Crystal	Case	Method	Remark	Result
OH⁻ attack on a Ge(OH)3-SiH3 cluster representing SiGe with Ge–Si bond rupture in aqueous medium	associative attack at 1 molar etchant, with 3 more water molecules included explicitly	LC-ωPBE-D3(BJ)/SMD//B3LYP-D4	this method missed its lab check	Gibbs energy of the reactant complex relative to the separated reactants (25 °C) 14.2 kJ/mol; Gibbs energy of the first transition state relative to the separated reactants (Ge-O forms, 25 °C) 31.0 kJ/mol; Gibbs energy of the first intermediate relative to the separated reactants (adduct, 25 °C) 18.9 kJ/mol; Gibbs energy of the second transition state relative to the separated reactants (Ge-Si breaks, 25 °C) 94.6 kJ/mol; Gibbs energy of the second intermediate relative to the separated reactants (with the bond broken and a new group on the center, 25 °C) 90.1 kJ/mol; Gibbs energy of the third transition state relative to the separated reactants (H transfer, 25 °C) 94.1 kJ/mol
the aqueous cleavage of the Si-O bond of Si(NH2)2(OH)-OSiH3 (a cluster model of silicon oxynitride) by F⁻	3 further explicit waters, etchant at 1 mol/L, associative path	r2SCAN-D4/SMD//B3LYP-D4	this method missed its lab check	Gibbs energy of the reactant complex relative to the separated reactants (25 °C) 14.6 kJ/mol; Gibbs energy of the first transition state relative to the separated reactants (Si-F forms, 25 °C) 49.6 kJ/mol; Gibbs energy of the intermediate relative to the separated reactants (adduct, 25 °C) 21.6 kJ/mol; Gibbs energy of the second transition state relative to the separated reactants (Si-O breaks, 25 °C) 56.2 kJ/mol; Gibbs energy of the product complex relative to the separated reactants (25 °C) 2.4 kJ/mol
H3PO4-assisted hydrolysis of the Si–N bond in the silicon nitride cluster model Si(NHSiH3)2(NH2)-NHSiH3 in aqueous solution	associative attack at 1 molar etchant, with 3 more water molecules included explicitly	r2SCAN-D4/SMD//B3LYP-D4	this method missed its lab check	Gibbs energy of the reactant complex relative to the separated reactants (25 °C) -5.6 kJ/mol; Gibbs energy of the first transition state relative to the separated reactants (Si-O forms, 25 °C) 31.8 kJ/mol; Gibbs energy of the first intermediate relative to the separated reactants (adduct, 25 °C) 8.7 kJ/mol; Gibbs energy of the second transition state relative to the separated reactants (2 H transfers, 25 °C) 10.6 kJ/mol; Gibbs energy of the second intermediate relative to the separated reactants (adduct, 25 °C) -16.1 kJ/mol; Gibbs energy of the third transition state relative to the separated reactants (Si-N breaks, 25 °C) -11.5 kJ/mol
H2PO4⁻ attack on a Ga(OH)2(H2O)-OGa(OH)2(H2O) cluster representing Ga2O3 with Ga–O bond rupture in aqueous medium	with 3 extra explicit water molecules and 1 M etchant, route where the new group first attaches to the metal	PBE0-D3(BJ)/SMD//B3LYP-D4	this method missed its lab check; includes the metal's uptake of water; the metal may hold too few waters; forms with a further bridge, which can be much lower, were left out	Gibbs energy of the reactant complex relative to the separated reactants (25 °C) -30.2 kJ/mol; Gibbs energy of the first transition state relative to the separated reactants (Ga-O forms, 25 °C) -0.6 kJ/mol; Gibbs energy of the intermediate relative to the separated reactants (with the bond whole and a new group other than water on the metal, 25 °C) -45.0 kJ/mol; Gibbs energy of the second transition state relative to the separated reactants (Ga-O breaks, 25 °C) -20.0 kJ/mol; Gibbs energy of the product complex relative to the separated reactants (25 °C) -27.1 kJ/mol
aqueous cleavage of the Al-O bond of Al(OH)2(H2O)-OSi(OH)3 (a cluster model of a silicate of Al) by two HF	explicit solvation by 3 extra waters, 1 molar etchant in preassociated form, bond from metal to entering group formed first	PBE0-D3(BJ)/SMD//B3LYP-D4	this method missed its lab check; includes the metal's uptake of water; the metal may hold too few waters; forms with a further bridge, which can be much lower, were left out	Gibbs energy of the reactant complex relative to the separated reactants (25 °C) -34.2 kJ/mol; Gibbs energy of the first transition state relative to the separated reactants (Al-F forms and H transfer, 25 °C) -1.3 kJ/mol; Gibbs energy of the first intermediate relative to the separated reactants (with the bond whole and a new group other than water on the metal, 25 °C) -64.9 kJ/mol; Gibbs energy of the second transition state relative to the separated reactants (Al-F forms, 25 °C) -25.0 kJ/mol; Gibbs energy of the second intermediate relative to the separated reactants (with the bond whole and a new group other than water on the metal, 25 °C) -82.3 kJ/mol; Gibbs energy of the third transition state relative to the separated reactants (2 H transfers, 25 °C) -47.9 kJ/mol
Si-O bond breaking on silicon (modeled by the cluster SiH(SiH3)2-OH) by an aqueous H3PO4 etchant	with 3 extra water molecules treated explicitly, 1 mol L⁻¹ etchant, direct pathway involving no adduct	ωB97M-V/C-PCM//B3LYP-D4	this method missed its lab check	Gibbs energy of the reactant complex relative to the separated reactants (25 °C) 30.8 kJ/mol; Gibbs energy of the transition state relative to the separated reactants (Si-O forms, Si-O breaks and 3 H transfers, 25 °C) 61.9 kJ/mol; Gibbs energy of the product complex relative to the separated reactants (25 °C) 5.0 kJ/mol
the aqueous cleavage of the Si-C bond of Si(OH)3-C2H5 (a cluster model of a low-k film, as made or after a plasma) by F⁻	3 further explicit waters, etchant at 1 mol/L, associative path	DLPNO-CCSD(T)/CBS//B3LYP-D4 plus ωB97M-V/SMD solvation	this method missed its lab check	Gibbs energy of the reactant complex relative to the separated reactants (25 °C) 21.8 kJ/mol; Gibbs energy of the first transition state relative to the separated reactants (Si-F forms, 25 °C) 60.6 kJ/mol; Gibbs energy of the intermediate relative to the separated reactants (adduct, 25 °C) 52.4 kJ/mol; Gibbs energy of the second transition state relative to the separated reactants (Si-C breaks and H transfer, 25 °C) 172.4 kJ/mol; Gibbs energy of the product complex relative to the separated reactants (25 °C) -68.8 kJ/mol
cleavage of the Sn–O bond by HF in water for the Sn(OH)3-OSn(OH)3 cluster model of SnO2	1 further explicit water, etchant at 1 mol/L, a path on which the metal first binds the new group	ωB97M-V/C-PCM//B3LYP-D4	this method missed its lab check; includes the metal's uptake of water; the metal may hold too few waters; forms with a further bridge, which can be much lower, were left out	Gibbs energy of the reactant complex relative to the separated reactants (25 °C) -7.2 kJ/mol; Gibbs energy of the first transition state relative to the separated reactants (Sn-F forms and H transfer, 25 °C) -4.9 kJ/mol; Gibbs energy of the intermediate relative to the separated reactants (with the bond whole and a new group other than water on the metal, 25 °C) -69.9 kJ/mol; Gibbs energy of the second transition state relative to the separated reactants (Sn-O breaks, 25 °C) -5.2 kJ/mol; Gibbs energy of the product complex relative to the separated reactants (25 °C) -0.8 kJ/mol